DFT results

| Formula | Space group | System | Functional | Remark | log₁₀ solubility of O (O/host atomic ratio) at 100 °C | log₁₀ solubility of O (O/host atomic ratio) at 400 °C | log₁₀ solubility of O (O/host atomic ratio) at 800 °C |
|---|---|---|---|---|---|---|---|
| Ti2CN | I41/amd, tetragonal | O in an interstitial position, O pushes one N aside and takes its lattice position, O2 atmosphere at 1 bar, barring compound formation | PBEsol on rescaled r2SCAN geometries | not checked against measurements; the lowest interstitial has a host atom off its site, which may take a high barrier to reach; in the undisturbed crystal it would dissolve less, bind to vacancies much more strongly and perhaps move faster | -9.5 | -7.1 | -6.0 |
| ZrSi2 | Cmcm | interstitial O, under 1 bar each of H2O and H2, if no compound forms | r2SCAN+rVV10 on rescaled r2SCAN geometries | not checked against measurements | -12.9 | -8.1 | -5.8 |